Calculated properties

compound	symmetry	case	functional	energy ħω of the lower of the two C modes transverse to the diffusion path (frozen lattice) [meV]	energy ħω of the higher of the two C modes transverse to the diffusion path (frozen lattice) [meV]
Ta4N5	I4/m	migration of the carbon interstitial, on the way C takes a site of N and pushes that atom out, at the highest saddle for diffusion along [001], C next to 1 N	r2SCAN	71	110